Calculated properties

ordered Ge<sub>0.25</sub>Si<sub>0.75</sub> (#12)
functional: DFT-LDA
d<sub>min</sub> (non-H atoms only): 2.336 angstrom